Simulation summary

LiCu2AgO4 [Pmm2] | r2SCAN (remark: doubtful: the cell and its end members may not have kept one structure) | formation energy referenced to the Pmmm phases of Cu3AgO4 and Li3AgO4 -97.06 meV/atom